Computed values

Compound, Space group, System, Method, Remark, ω_max(Γ) [cm-1]
As4SiS8, F-43m, -, DFT-r2SCAN, without LO-TO splitting, 470
Rb5NaO2Te, P4/mmm, -, DFT-HSE06, without LO-TO splitting, 426
Y2Ni2Sn, Immm, -, DFT-PBEsol, without LO-TO splitting, 212
BaHfSb2O8, P-3m1, -, DFT-r2SCAN, without LO-TO splitting, 935
TiTa4, R-3m, under biaxial strain of -2.4% in the (0001) plane, DFT-r2SCAN, without LO-TO splitting, 194
Zr2CO, R-3m, -, DFT-PBEsol, without LO-TO splitting, 640
ordered Sr0.5Ca1.5Li, P4mm, -, DFT-PBEsol, without LO-TO splitting, 255
MAX-phase Mo2GaC, -, -, DFT-r2SCAN, without LO-TO splitting, 608